{"compound": "orthorhombic Sr2CdAs2 (strontium cadmium arsenide)", "space_group": "Cmc21", "system": "substitutional Sn on the As site (6-fold site), 1 of 12 replaced", "method": "HSE06", "calculated widest DOS gap near the Fermi level E_F [eV]": 0.513, "calculated ε(lowest unoccupied) − ε(highest occupied) [eV]": 0.335, "net spin magnetisation per cell [Bohr magnetons]": 1, "max. atomic spin moment m_s [Bohr magnetons]": 0.282}
{"compound": "tetragonal Rb3PtH5 (rubidium platinum hydride)", "space_group": "P4/mbm", "system": "neutral missing Rb atom (8-fold site), 36 atoms/cell", "method": "r2SCAN+D3(BJ)-ATM", "calculated widest DOS gap near the Fermi level E_F [eV]": 3.222, "calculated ε(lowest unoccupied) − ε(highest occupied) [eV]": 0.000}